Computed values

With the study of adsorption in BEEF-vdW (on RPBE's structures), we obtain for an OsAl6(111) slab (Cmcm) (slab: large) a BEEF-vdW ensemble uncertainty in the Cl adsorption energy of 0.20 eV, a BEEF-vdW ensemble standard deviation of the OH adsorption energy of 0.29 eV and a BEEF-vdW ensemble uncertainty in the adsorption energy difference between Cl and OH of 0.13 eV.